Calculations on NaLaTi2O6 (Fm-3m, no. 225) (P = 6 GPa) with r2SCAN yield an atomic volume of 11.3 Å³ per atom.